DFT results

When kesterite SnZnCu2Se4 (space group I-4, tetragonal) is calculated with WC, the calculated gap between filled and empty levels is 0.036 eV.
When substitutional Ga on the Hg site in ordered Hg0.2Zn0.8S0.8Se0.2 (space group R3m, rhombohedral) (1/4 substitution) is calculated with HSE06, the calculated gap between filled and empty levels is 0.000 eV.
We ran DD-r2SCANH on substitutional Al on the Pb site (site 3 of 3) in ordered PbHf0.75Ti0.25O3 (space group Pm, monoclinic) (1/8 substitution) and found that its calculated gap between filled and empty levels is 2.378 eV, its net spin moment of the cell is 1 μB and its largest spin moment on one atom is 0.134 μB.
We ran PBEsol on a neutral Ge vacancy (site 5 of 7) in Ge7C (space group Imm2) (32-atom cell) and found that its calculated gap between filled and empty levels is 0.000 eV.
When substitutional In on the Co site (site 1 of 2) in Co3Se4O10Cl2 (space group C2/m, monoclinic) (1/6 substitution) is calculated with optB88-vdW, the calculated gap between filled and empty levels is 0.000 eV.
We ran HSE06 on substitutional As on the S site (next to 4 Zn) in ordered Cd0.4Zn0.6S (space group Cm, monoclinic) (1/15 substitution) and found that its calculated gap between filled and empty levels is 0.000 eV.
When substitutional Bi on the Te site (next to 3 As) in Sn2As2Te5 (space group P-3m1, trigonal) (1/20 substitution) is calculated with optB86b-vdW, the calculated gap between filled and empty levels is 0.000 eV.
We ran HSE12s on Cr2Mo4S4AsSe7 (space group Cm, monoclinic) (pair in the middle configuration) (remark: doubtful: the moment doesn't fit the electron count, so bands are partly filled on this k-mesh) and found that its calculated gap between filled and empty levels is 0.000 eV, its net spin moment of the cell is 7.502 μB and its largest spin moment on one atom is 2.936 μB.
When a neutral V-on-Ag antisite in RbAg2FeV2O8 (space group P-3) (42-atom cell) is calculated with HSE06 (remark: not the ground state), the calculated gap between filled and empty levels is 0.593 eV, the net spin moment of the cell is 15 μB and the largest spin moment on one atom is 4.180 μB.
We ran HSE06 on substitutional vanadium on the Cu site in chalcopyrite GaCuTe2 (1/10 substitution) and found that its calculated gap between filled and empty levels is 0.603 eV, its net spin moment of the cell is 4 μB and its largest spin moment on one atom is 3.077 μB.
When substitutional Sb on the Pd site (site 2 of 3) in vysotskite (PdS) (space group P42/m, tetragonal) (6.25% Sb doping) is calculated with r2SCAN, the calculated gap between filled and empty levels is 0.000 eV.
When substitutional P on the Se site in ZnBeSeTe (space group R3m, rhombohedral) (1/7 substitution) is calculated with PBEsol+U (remark: doubtful), the calculated gap between filled and empty levels is 0.000 eV.
When Hg6SSe2Te3 (space group P1, triclinic) is calculated with HSE06, the calculated gap between filled and empty levels is 0.000 eV.
We ran PBEsol on substitutional Br on the Te site (4-fold site) in K2Te5 (space group C2/m, monoclinic) (1/20 substitution) and found that its calculated gap between filled and empty levels is 0.000 eV.
We ran r2SCAN+D3(BJ) on Ga7As3Sb4 (space group Cm, monoclinic) and found that its calculated gap between filled and empty levels is 0.000 eV.
When substitutional P on the Ti site in spinel TiS2 (1/16 substitution) is calculated with GFN1-xTB (tight binding), the calculated gap between filled and empty levels is 0.000 eV.
We ran HSE06 on W substituting for Pb in beta-PbO2 (space group P42/mnm) (1 in 8) and found that its calculated gap between filled and empty levels is 0.000 eV.
We ran PBEsol on a neutral Be antisite on the B site (site 3 of 3) in BeB2C2 (space group Pmmn, orthorhombic) (periodic cell with 40 atoms) and found that its calculated gap between filled and empty levels is 0.000 eV.
When neutral interstitial Sb in ordered Ga0.25Al0.75Sb (space group Amm2, orthorhombic) (periodic cell with 32 atoms) is calculated with HSE06, the calculated gap between filled and empty levels is 0.000 eV.
We ran HISS on substitutional Cu on the Si site in In2Si2O7 (space group C2/m, monoclinic) (1/6 substitution) and found that its calculated gap between filled and empty levels is 2.242 eV, its net spin moment of the cell is 3 μB and its largest spin moment on one atom is 1.172 μB.
We ran HSE06 on substitutional Si on the Sb site in TlCs2Sb (space group Imm2, orthorhombic) (1/9 substitution) (remark: doubtful) and found that its calculated gap between filled and empty levels is 0.000 eV.
When a neutral Se vacancy (site 1 of 5) in Sc2Ge2Se5 (space group Cm, monoclinic) (periodic cell with 36 atoms) is calculated with mBEEF, the calculated gap between filled and empty levels is 0.359 eV.
We ran vdW-DF2 on SbTe (space group P-3m1, trigonal) and found that its calculated gap between filled and empty levels is 0.023 eV.
When substitutional Mn on the Sc site in AlScO3 perovskite (1/8 substitution) is calculated with GW (G0W0 from r2SCAN), the calculated gap between filled and empty levels is 3.038 eV.